Within DFT (PBEsol), Mo2N (dimolybdenum nitride) (space group R-3m, rhombohedral) is found to have a mean density of states in a window of roughly ±0.2 eV centred on E_F of 0.561 states/eV per atom and an average Fermi velocity of 4.162 10⁵ m/s.

Within vdW-DF-C09, TiSe (titanium(II) selenide) (space group P63/mmc, hexagonal) is found to have a mean density of states in a window of roughly ±0.2 eV centred on E_F of 0.621 states/eV per atom.

AsTe (space group Fm-3m) (+1% biaxial strain in the (001) plane) was studied in DFT (PBE), where its mean density of states in a window of roughly ±0.2 eV centred on E_F equals 0.531 states/eV per atom and its average Fermi velocity equals 14.81 10⁵ m/s.

Within DFT-LDA, PtSSe (space group C2/m, monoclinic) (+4.5% biaxial (010) strain at constant perpendicular cell length) (remark: doubtful: the result may owe much to the strain of another method's geometry) is found to have a mean density of states in a window of roughly ±0.2 eV centred on E_F of 0.145 states/eV per atom.

HfOHCl (space group Pmm2, orthorhombic) was studied in DFT (PBE), where its mean density of states in a window of roughly ±0.2 eV centred on E_F equals 0.579 states/eV per atom and its average Fermi velocity equals 2.556 10⁵ m/s.

Within DFT (PBE), the Ag-Cu-Al compound Ag2CuAl (space group Pmm2, orthorhombic) is found to have a mean density of states in a window of roughly ±0.2 eV centred on E_F of 0.315 states/eV per atom.

TiNb3C2N2 (space group R3m, rhombohedral) (+3% [11-20] uniaxial strain, lateral dimensions fixed) was studied in DFT (PBEsol), where its mean density of states in a window of roughly ±0.2 eV centred on E_F equals 0.331 states/eV per atom, its ΔE vs. the undeformed cell equals 15.38 meV atom⁻¹ and its uniaxial tensile stress (negative in compression) equals 15.41 GPa.

D023 hafnium trialuminide (+2.25% biaxial (100) strain at constant perpendicular cell length) was studied in DFT (PBE), where its mean density of states in a window of roughly ±0.2 eV centred on E_F equals 0.292 states/eV per atom, its ΔE vs. the undeformed cell equals 13.15 meV atom⁻¹ and its avg. in-plane stress (+ = tension) equals 5.189 GPa.

D019 Ti3Sn (space group P63/mmc, hexagonal) was studied in DFT (PBEsol), where its mean density of states in a window of roughly ±0.2 eV centred on E_F equals 1.024 states/eV per atom.

TaSi4C5 (space group P3m1) was studied in SCAN, where its mean density of states in a window of roughly ±0.2 eV centred on E_F equals 0.247 states/eV per atom.

Within rev-vdW-DF2, the platinum nickel silicide PtNiSi2 (space group P4mm, tetragonal) (+2% uniaxial deformation along [100]) is found to have a mean density of states in a window of roughly ±0.2 eV centred on E_F of 0.271 states/eV per atom, an average Fermi velocity of 5.560 10⁵ m/s, a ΔE vs. the undeformed cell of 1.340 meV atom⁻¹ and a uniaxial tensile stress (negative in compression) of 1.526 GPa.

W2CTa (space group R-3m) was studied in DFT (r2SCAN), where its mean density of states in a window of roughly ±0.2 eV centred on E_F equals 0.533 states/eV per atom and its average Fermi velocity equals 4.236 10⁵ m/s.